Rb₂TeSOF₄ in #8 was studied in GGA-PBEsol (remark: without LO-TO splitting), where its highest zone-center phonon equals 789 cm⁻¹.

CdZn₃Se₂Te₂ in #160 was studied in PET-OMat-S (machine-learned potential) (remark: without LO-TO splitting), where its highest zone-center phonon equals 211 cm⁻¹.